When the reaction Hf(NMe2)4 → Hf(NMe2)3* + NMe2* (Hf(NMe2)4 = tetrakis(dimethylamido)hafnium) on amorphous HfO2 slab terminated by 6.7 F per nm² (surface cell area 1.19 nm², p = 10 Pa) is calculated with transition-state theory on HSE06-D3(BJ)//r2SCAN+rVV10 (remark: r2SCAN+rVV10 missed its lab check on sticking probabilities; a lower path may exist; one patch of a glass that a learned potential made; the product can fall back, so it assumes a further step that takes 1 s; the saddle may be that of another motion; the slab has a lower form), the log10 of the net rate per site in s⁻¹ at 150 °C, ignoring competing reactions is 0.2, the log10 of the net rate per site in s⁻¹ at 250 °C, ignoring competing reactions is 2.9, the log10 of the net rate per site in s⁻¹ at 350 °C, ignoring competing reactions is 3.2 and the log10 of the net rate per site in s⁻¹ at 450 °C, ignoring competing reactions is 2.7.

We ran transition-state theory on HSE06-D3(BJ)//r2SCAN+rVV10 on the reaction Ru(EtCp)2 → C14H17Ru* + H* (by C-H scission; Ru(EtCp)2 = bis(ethylcyclopentadienyl)ruthenium) at a full inhibitor layer of ethanol (bound by EtOH + OH* → C2H5O* + H2O; 3.4 per nm²), less one molecule per cell, on a-MoO3 surface (4.1 OH nm⁻²) representing the native oxide of molybdenum (surface cell area 1.46 nm², p = 10 Pa) (remark: not checked against measurements; from a constrained structure, not a true saddle; its electronic state is in doubt; one patch of a glass that a learned potential made; the adsorbed precursor is ionized, so this holds only at about one per cell; the product can fall back, so it assumes a further step that takes 1 s; with estimated vibrations) and found that its log10 of the net rate per site in s⁻¹ at 150 °C, ignoring competing reactions is -3.5, its log10 of the net rate per site in s⁻¹ at 250 °C, ignoring competing reactions is -2.8 and its log10 of the net rate per site in s⁻¹ at 350 °C, ignoring competing reactions is -3.0.

We ran transition-state theory on r2SCAN+rVV10 on the reaction HfCl4 → HfCl4* (between the inhibitors) at a full inhibitor layer of (dimethylamino)dimethyl(octyl)silane (bound by SiMe2(nOct)(NMe2) → SiC12H28N* + ½ H2; 1.9 per nm²) on bare ruthenium(0001) (surface cell area 1.57 nm², p = 10 Pa) (remark: not checked against measurements; from a constrained structure, not a true saddle; the inhibitors move aside, over an unknown barrier; the top may be a constrained point on the way into the layer; with estimated vibrations) and found that its log10 of the net rate per site in s⁻¹ at 150 °C, ignoring competing reactions is 3.9, its log10 of the net rate per site in s⁻¹ at 250 °C, ignoring competing reactions is 3.2 and its log10 of the net rate per site in s⁻¹ at 350 °C, ignoring competing reactions is 2.7.

We ran transition-state theory on rev-vdW-DF2//r2SCAN+rVV10 on the reaction [C6H6N]* + SiH3(NSi2H6) → NSi2H6* + [C6H6N]SiH3 at a full inhibitor layer of aniline (bound by aniline → C6H6N* + ½ H2; 4.5 per nm²) on bare TiN(100) (1.78 nm² cell, gas at 10 Pa) (remark: not checked against measurements; a higher saddle may lie on the way; from a constrained structure, not a true saddle; its electronic state is in doubt; other bonds change too; the top may be a constrained point on the way into the layer; with estimated vibrations) and found that its log10 of the net rate per site in s⁻¹ at 150 °C, ignoring competing reactions is -35.6, its log10 of the net rate per site in s⁻¹ at 250 °C, ignoring competing reactions is -29.5 and its log10 of the net rate per site in s⁻¹ at 350 °C, ignoring competing reactions is -25.3.

When the reaction Si-H* + Ge2H6 → Si-GeH3* + GeH4 on H-terminated Si(110) (one H per top-layer Si atom) (surface cell area 1.25 nm², p = 10 Pa) is calculated with transition-state theory on r2SCAN+rVV10 (remark: this method missed its lab check on sticking probabilities; a lower path may exist; an upper limit; with estimated vibrations), the log10 of the net rate per site in s⁻¹ at 150 °C, ignoring competing reactions is -25.9, the log10 of the net rate per site in s⁻¹ at 250 °C, ignoring competing reactions is -20.8, the log10 of the net rate per site in s⁻¹ at 350 °C, ignoring competing reactions is -17.3 and the log10 of the net rate per site in s⁻¹ at 450 °C, ignoring competing reactions is -14.8.

We ran transition-state theory on optB88-vdW//r2SCAN+rVV10 on the reaction Cl* + MoO2Cl2 → MoO2Cl3* (bound by one of its O in the place of that Cl) on Cu(100)(c(2×2))-Cl with Cl at θ = 0.5 in hollow sites of fourfold coordination (surface cell area 1.01 nm², p = 10 Pa) (remark: r2SCAN+rVV10 missed its lab check on sticking probabilities; a higher saddle may lie on the way; the product can fall back, so it assumes a further step that takes 1 s; the product is barely a minimum; the saddle may be that of another motion; with estimated vibrations) and found that its log10 of the net rate per site in s⁻¹ at 150 °C, ignoring competing reactions is -17.3, its log10 of the net rate per site in s⁻¹ at 250 °C, ignoring competing reactions is -16.3, its log10 of the net rate per site in s⁻¹ at 350 °C, ignoring competing reactions is -15.7 and its log10 of the net rate per site in s⁻¹ at 450 °C, ignoring competing reactions is -15.2.

We ran transition-state theory on rev-vdW-DF2//r2SCAN+rVV10 on the reaction HfCp(NMe2)3 → C11H22HfN3* + H* (by C-H scission; HfCp(NMe2)3 = (cyclopentadienyl)tris(dimethylamido)hafnium) at a full inhibitor layer of 1-octanethiol (bound by OctSH → C8H17S* + ½ H2; 6.1 per nm²) on bare tungsten(110) (surface cell area 1.48 nm², p = 10 Pa) (remark: not checked against measurements; from a constrained structure, not a true saddle; the final products' energy is unknown; the inhibitors move aside, over an unknown barrier; with estimated vibrations) and found that its log10 of the net rate per site in s⁻¹ at 150 °C, ignoring competing reactions is -167.8, its log10 of the net rate per site in s⁻¹ at 250 °C, ignoring competing reactions is -137.1 and its log10 of the net rate per site in s⁻¹ at 350 °C, ignoring competing reactions is -116.2.

When the reaction Ge-H* + MoO2Cl2 → Ge-(MoO2Cl2·H)* on Si0.5Ge0.5(100), with OH on each dimer's Si and H on its Ge, on alternate sides of the row (1.22 nm² cell, gas at 10 Pa) is calculated with transition-state theory on HSE06-D3(BJ)//r2SCAN+rVV10 (remark: r2SCAN+rVV10 missed its lab check on sticking probabilities; a lower, reacted state exists; one random arrangement of the alloy; the product can fall back, so it assumes a further step that takes 1 s; with estimated vibrations), the log10 of the net rate per site in s⁻¹ at 150 °C, ignoring competing reactions is -2.8, the log10 of the net rate per site in s⁻¹ at 250 °C, ignoring competing reactions is -5.0, the log10 of the net rate per site in s⁻¹ at 350 °C, ignoring competing reactions is -6.4 and the log10 of the net rate per site in s⁻¹ at 450 °C, ignoring competing reactions is -7.5.

We ran transition-state theory on ωB97M-V//r2SCAN+rVV10 on the reaction Mo(CO)6 → Mo(CO)5* + CO at a full inhibitor layer of octylphosphonic acid (bound by OctPO3H2 + NH2* → PC8H18O3* + NH3; 4.3 per nm²), less one molecule per cell, on amorphous Si3N4, surface groups: 4.3 NH2/nm² + 4.3 NH/nm² (surface cell area 1.16 nm², p = 10 Pa) (remark: not checked against measurements; a structure isn't fully relaxed; from a constrained structure, not a true saddle; its edge-sharing tetrahedra may be unusually reactive; one patch of a glass that a learned potential made; the final products' energy is unknown; the reference layer relaxed to a lower form; the slab has a lower form; with estimated vibrations) and found that its log10 of the net rate per site in s⁻¹ at 150 °C, ignoring competing reactions is -66.2, its log10 of the net rate per site in s⁻¹ at 250 °C, ignoring competing reactions is -53.6 and its log10 of the net rate per site in s⁻¹ at 350 °C, ignoring competing reactions is -45.0.

We ran transition-state theory on r2SCAN+rVV10 on the reaction MoH(C5H5)2* + H2 → MoH2(C5H5)2* + H* (with that H on an atom that held the fragment, and then MoC10H12 leaves to the gas) on amorphous Ta2O5 with 4.7 OH per nm², carrying the product of O-H* + MoCp2H2 → O-MoH(C5H5)2* + H2 (1.27 nm² cell, gas at 10 Pa) (remark: not checked against measurements; a lower path may exist; an upper limit; one patch of a glass that a learned potential made; the precursor's own reaction is doubtful; the slab has a lower form) and found that its log10 of the net rate per site in s⁻¹ at 150 °C, ignoring competing reactions is -10.2, its log10 of the net rate per site in s⁻¹ at 250 °C, ignoring competing reactions is -7.5, its log10 of the net rate per site in s⁻¹ at 350 °C, ignoring competing reactions is -5.7 and its log10 of the net rate per site in s⁻¹ at 450 °C, ignoring competing reactions is -4.4.

When the reaction Mo(NMe2)3* + H2 → MoH(NMe2)2* + HNMe2 on disordered RuO2 layer on Ru(0001), with 3.8 OH per nm² (a model of ruthenium's native oxide), carrying the product of O-H* + Mo(NMe2)4 → O-Mo(NMe2)3* + HNMe2 (surface cell area 1.57 nm², p = 10 Pa) is calculated with transition-state theory on rev-vdW-DF2//r2SCAN+rVV10 (remark: not checked against measurements; its electronic state is in doubt; one patch of a glass that a learned potential made; the precursor's own reaction is doubtful), the log10 of the net rate per site in s⁻¹ at 150 °C, ignoring competing reactions is -21.0, the log10 of the net rate per site in s⁻¹ at 250 °C, ignoring competing reactions is -16.4, the log10 of the net rate per site in s⁻¹ at 350 °C, ignoring competing reactions is -13.4 and the log10 of the net rate per site in s⁻¹ at 450 °C, ignoring competing reactions is -11.1.

We ran transition-state theory on rev-vdW-DF2//r2SCAN+rVV10 on the reaction [C12H28NSi]* + MoCl5 → Cl* + [C12H28NSi]MoCl4* at a full inhibitor layer of (dimethylamino)dimethyl(octyl)silane (bound by SiMe2(nOct)(NMe2) → SiC12H28N* + ½ H2; 2.6 per nm²) on bare Mo(110) (1.54 nm² cell, gas at 10 Pa) (remark: not checked against measurements; each molecule is taken to wait as the bound ion; from a constrained structure, not a true saddle; the adsorbed precursor is ionized, so this holds only at about one per cell; the product can fall back, so it assumes a further step that takes 1 s; the top may be a constrained point on the way into the layer; with estimated vibrations) and found that its log10 of the net rate per site in s⁻¹ at 250 °C, ignoring competing reactions is -8.7, its log10 of the net rate per site in s⁻¹ at 400 °C, ignoring competing reactions is -7.0 and its log10 of the net rate per site in s⁻¹ at 550 °C, ignoring competing reactions is -7.4.

When the reaction [C8H18O3P]* + Mo(CO)6 → [C8H18O3P]Mo(CO)5* + CO at a full inhibitor layer of octylphosphonic acid (bound by OctPO3H2 + OH* → PC8H18O3* + H2O; 4.1 per nm²), less one molecule per cell, on OH-terminated amorphous SiO2 (4.1 OH nm⁻²) (surface cell area 1.45 nm², p = 10 Pa) is calculated with transition-state theory on ωB97M-V//r2SCAN+rVV10 (remark: not checked against measurements; an unconfirmed saddle; one patch of a glass that a learned potential made; the reference layer relaxed to a lower form; the separated products may be too high; the slab has a lower form; with estimated vibrations), the log10 of the net rate per site in s⁻¹ at 150 °C, ignoring competing reactions is -18.3, the log10 of the net rate per site in s⁻¹ at 250 °C, ignoring competing reactions is -14.9 and the log10 of the net rate per site in s⁻¹ at 350 °C, ignoring competing reactions is -12.6.

When the reaction O-H* + MoO2Cl2 → O-MoO2Cl* + HCl at a full inhibitor layer of acetylacetone (enol) (bound by Hacac + OH* → C5H7O2* + H2O; 3.6 per nm²), less one molecule per cell, on amorphous Al2O3 with 7.2 OH per nm² (1.11 nm² cell, gas at 10 Pa) is calculated with transition-state theory on rev-vdW-DF2//r2SCAN+rVV10 (remark: not checked against measurements; from a constrained structure, not a true saddle; one patch of a glass that a learned potential made; the slab has a lower form; the top may be a constrained point on the way into the layer; with estimated vibrations), the log10 of the net rate per site in s⁻¹ at 400 °C, ignoring competing reactions is -1.8 and the log10 of the net rate per site in s⁻¹ at 550 °C, ignoring competing reactions is -1.7.

When the reaction O-H* + Ru(EtCp)2 → O-Ru(EtCp)* + EtCpH (Ru(EtCp)2 = bis(ethylcyclopentadienyl)ruthenium) at a full inhibitor layer of aniline (bound by aniline + OH* → C6H6N* + H2O; 4.9 per nm²) on wurtzite ZnO(0001) surface hydroxylated with 5.6 OH/nm² at bridging sites (surface cell area 1.44 nm², p = 10 Pa) is calculated with transition-state theory on r2SCAN+rVV10 (remark: not checked against measurements; from a constrained structure, not a true saddle; the final products' energy is unknown; the polar slab has an unscreened field; with estimated vibrations), the log10 of the net rate per site in s⁻¹ at 150 °C, ignoring competing reactions is -109.1, the log10 of the net rate per site in s⁻¹ at 250 °C, ignoring competing reactions is -88.5 and the log10 of the net rate per site in s⁻¹ at 350 °C, ignoring competing reactions is -74.5.

We ran transition-state theory on r2SCAN+rVV10 on the reaction [C6H5N]H* + Hf(NMe2)4 → [C6H5N]Hf(NMe2)3* + HNMe2 (Hf(NMe2)4 = tetrakis(dimethylamido)hafnium) at a full inhibitor layer of aniline (bound by aniline → C6H6N* + H*; 3.6 per nm²), less one molecule per cell, on bare CoSi2(111) slab with a Si-Co-Si top trilayer (surface cell area 1.10 nm², p = 10 Pa) (remark: not checked against measurements; an unconfirmed saddle; the true top may be higher; with estimated vibrations) and found that its log10 of the net rate per site in s⁻¹ at 150 °C, ignoring competing reactions is -3.7, its log10 of the net rate per site in s⁻¹ at 250 °C, ignoring competing reactions is -4.5 and its log10 of the net rate per site in s⁻¹ at 350 °C, ignoring competing reactions is -5.0.